Within GGA-PBE, a sheet of Y2Ge2S5 is found to have an ionization potential of 6.70 eV.
Within SCAN, a two-dimensional (2D) nanosheet of InTe (indium(II) telluride) (in the unit cell of InSe) is found to have an ionization potential of 5.20 eV.
A two-dimensional (2D) nanosheet of ZrPtS2Se2 (uniaxial strain of +1.5% in the sheet plane, transverse to the shortest primitive vector) was studied in revPBE (remark: doubtful), where its ionization potential equals 5.29 eV.
A two-dimensional (2D) nanosheet of GaGe2SbS5 was studied in HSE06@PBE (remark: doubtful), where its ionization potential equals 5.15 eV.
Within GGA-PBE, a sheet of InGaS2 (on the lattice of InGaSe2) is found to have an ionization potential of 6.15 eV.
A two-dimensional (2D) nanosheet of BiSbTe3 (both in-plane lattice constants changed by +1.6%) was studied in PBEsol+D3, where its ionization potential equals 5.18 eV.
A two-dimensional (2D) nanosheet of CsF (caesium fluoride) was studied in r²SCAN, where its ionization potential equals 5.45 eV.
A two-dimensional (2D) nanosheet of ordered GaSe0.5S0.5 (both in-plane lattice constants changed by +1%) was studied in r²SCAN (remark: doubtful), where its ionization potential equals 6.15 eV.
Within GGA-PBE, a two-dimensional (2D) nanosheet of ScFeCl6 (both in-plane lattice constants changed by +1%) is found to have an ionization potential of 7.36 eV.
Within HSE06@PBE, a sheet of PbBi2Te4 is found to have an ionization potential of 5.46 eV.
A two-dimensional (2D) nanosheet of GeTe (germanium monotelluride) (both in-plane lattice constants changed by -1%) was studied in HSE03, where its ionization potential equals 3.96 eV.
Within r²SCAN, a two-dimensional (2D) nanosheet of WSSe (both in-plane lattice constants changed by +2.4%) (remark: doubtful) is found to have an ionization potential of 5.81 eV.
Within PW91, a two-dimensional (2D) nanosheet of NiO2 (nickel(IV) oxide) (both in-plane lattice constants changed by +1.5%) is found to have an ionization potential of 8.15 eV.
Within HSE06@PBE, a two-dimensional (2D) nanosheet of Sb2Te3 (antimony tritelluride) (remark: doubtful: the step to a band edge, which was taken from another method's bands, may not hold here) is found to have an ionization potential of 4.97 eV.
Within r²SCAN, a two-dimensional (2D) nanosheet of GeBi2Te4 is found to have an ionization potential of 5.31 eV.
Within rev-vdW-DF2, a sheet of GeSb2Se4 (-0.75% biaxial strain in its plane) (remark: doubtful) is found to have an ionization potential of 5.01 eV.